{"formula": "InGa2AlO6", "sg": "R3", "case": "-1.5% biaxial strain in the (0001) plane, other dimensions held", "xc": "PBE0@PBE", "calculated E_gap [eV]": 5.03}